PbSbO2F in P21/m | LDA (remark: doubtful) | average electron effective mass 0.91 mₑ
CaMg2NAs in P4/mmm | MS2 (remark: doubtful: the gap is so narrow that the bands may be inverted) | average electron effective mass 0.04 mₑ
TaNbO2I4 in Cm | rVV10 (remark: doubtful) | average electron effective mass 0.91 mₑ
tetragonal AlCl5Cs2 in P4/mmm | r2SCAN | average electron effective mass 0.57 mₑ
rhombohedral Ga2HgSe2 in R-3m | LDA (remark: doubtful: it relaxed to a cell whose proportions differ from the given one's by over 8%) | average electron effective mass 0.09 mₑ
NaCaP in F-43m | r2SCAN | average electron effective mass 0.66 mₑ
trigonal Be2CdS4Zn in P3m1 | r²SCAN+D3(BJ)-ATM | average electron effective mass 0.34 mₑ
Si5Sn in I-4m2 | WC (remark: doubtful: the gap is so narrow that the bands may be inverted) | average electron effective mass 0.28 mₑ
monoclinic Au2Ga2SSe3 in Cm | TASK | average electron effective mass 0.59 mₑ
Sr4CaS5 in I4/mmm | r2SCAN (remark: doubtful) | average electron effective mass 0.42 mₑ
orthorhombic BaCdMgTe3 in Cmcm | PBEsol | average electron effective mass 0.21 mₑ
trigonal Al2GaN6Sc3 in P-3m1 | vdW-DF2 | average electron effective mass 0.50 mₑ
orthorhombic BaCaO4Sr2 in Cmmm | SCAN+rVV10 | average electron effective mass 0.53 mₑ
orthorhombic Al2Ga3N4P in Imm2 | r²SCAN+SOC | average electron effective mass 0.23 mₑ
tetragonal Ca4SnTe5 in I4/mmm | r2SCAN | average electron effective mass 0.15 mₑ
trigonal Pb3SSeTe in P3m1 | mTASK | average electron effective mass 0.45 mₑ
rhombohedral Al3B2Ga3P8 in R3m | r2SCAN | average electron effective mass 0.29 mₑ
rhombohedral InSe2Y in R-3m | LDA | average electron effective mass 0.59 mₑ
Rb3Ag3Sb2 in R-3m | rev-vdW-DF2 | average electron effective mass 0.30 mₑ
cubic KPSr in F-43m | MS2 | average electron effective mass 0.25 mₑ
In2Al3P2Sb3 in R3m | mBEEF (remark: doubtful: the gap is so narrow that the bands may be inverted) | average electron effective mass 0.12 mₑ
tetragonal KNa2O4Sb in I-42m | r2SCAN | average electron effective mass 0.48 mₑ
rhombohedral CdCl6Rb2Sn in R-3 | HISS+SOC | average electron effective mass 0.40 mₑ
LiGaS2 in P-4m2 | PBEsol+D3(BJ) | average electron effective mass 0.24 mₑ
Mg5O2Te3 in I-4m2 | HISS | average electron effective mass 0.24 mₑ
orthorhombic As8Cd3Mg in C222 | optB88-vdW (remark: doubtful) | average electron effective mass 0.22 mₑ
monoclinic AlIn3O8Sn in Cm | PBEsol | average electron effective mass 0.25 mₑ
tetragonal Be4SSe3 in I4mm | r2SCAN | average electron effective mass 0.46 mₑ
triclinic CsF6GaSn in P1 | r2SCAN | average electron effective mass 0.87 mₑ
monoclinic CsH5Na4 in C2/m | r²SCAN+D3(BJ) | average electron effective mass 0.79 mₑ
orthorhombic CuLuSSe2Sr in Cmc21 | r2SCAN | average electron effective mass 0.60 mₑ
BaSr3AsSe2I in Pm | PBEsol | average electron effective mass 0.35 mₑ